Computed values

a free-standing (101) film of 8 cation layers cut from polar orthorhombic (Pca21) ZrO2 (polar axis c, with 1 × (3 O replaced by 2 N) on each face per 37 Å² cell, faces named by its polarization as cut) was studied in r2SCAN+rVV10 (remark: not checked against measurements; the film left that phase as it relaxed, and what it became depends on the search), where its vacuum level at the polarization's positive face minus that at its negative face equals 0.01 eV.